Simulation summary

At the HSE06 level, CaAg2Sn in #123 shows a ΔH_f of -0.2 eV/atom.
At the vdW-DF-cx level, InAgSn8 in #21 (remark: doubtful: it includes the strain energy of another functional's geometry) shows a ΔH_f of 0.0 eV/atom.